crystal  space group  system  theory  remark  highest Γ-point phonon frequency [cm-1]
NaMnSe2  I-4m2  -  GGA-PBEsol  without LO-TO splitting  276
MgSc2HfO6  R-3  -  HSEsol  without LO-TO splitting  679
Tl$_3$In$_2$Cl$_2$Br$_3$  Cm  +2.4% biaxial strain in the (001) plane  HSE  without LO-TO splitting  109
SrAg$_2$S$_2$  I4$_1$/amd  -  GGA-PBEsol  without LO-TO splitting  349
Sc3BPb  Pm-3m  -  GGA-PBEsol  without LO-TO splitting  485
KBr$_2$  C2/m  +4.5% biaxial strain in the (100) plane  PBE0-1/3  without LO-TO splitting  196
ZnSiSb2  I-42d  -  r²SCAN  without LO-TO splitting  341
Mg2Sc2MoWO8  C2/m  -1.5% uniaxial strain along [010]  r²SCAN  not the ground state; without LO-TO splitting  658
ordered Cd$_{0.375}$Zn$_{0.625}$O  P3m1  -  GGA-PBEsol  without LO-TO splitting  559
ThTeF2  Pmmn  -0.8% uniaxial strain along [001]  PET-OMat-S (machine-learned potential)  without LO-TO splitting  366
InAlBP$_3$  P3m1  -  MACE-MPA-0 (machine-learned potential)  without LO-TO splitting  569
BeCdO2  Pmn21  -  GGA-PBEsol  without LO-TO splitting  812